| Compound | Case | Functional | Remark | Result |
|---|---|---|---|---|
| an isolated pair of neutral O and Si atoms | lowest electronic state found, relative to the separate atoms | scalar-relativistic Hartree-Fock | not checked against measurements | potential energy of interaction with the atoms 0.35 Å apart 790.8 eV; potential energy of interaction with the atoms 0.4 Å apart 557.4 eV; potential energy of interaction with the atoms 0.45 Å apart 403.9 eV; potential energy of interaction with the atoms 0.5 Å apart 300.8 eV; potential energy of interaction with the atoms 0.6 Å apart 180.0 eV; potential energy of interaction with the atoms 0.7 Å apart 116.4 eV |
| non-crystalline Si3N4 with 4.3 surface NH2 and 4.3 surface NH per square nanometer | reaction N-H* + AlHMe2 → N-AlMe2* + H2 (AlHMe2 = hydridodimethylaluminium), 1.16 nm² cell | rev-vdW-DF2//r2SCAN+rVV10 | r2SCAN+rVV10 missed its lab check on barriers; a higher saddle may lie on the way; its edge-sharing tetrahedra may be unusually reactive; one patch of a glass that a learned potential made; the slab has a lower form | activation energy Ea referenced to the adsorbed state 0.69 eV; ΔE‡ relative to the separated reactants -1.01 eV |